Calculated properties

monoclinic CO6SiTi (space group P2) | DFT-PBE (remark: doubtful: the cell and its end members may not have kept one structure) | energy of mixing ΔE_mix (reference states: TiSi2O6 and TiC2O6, both in space group C222): 2.891 meV per atom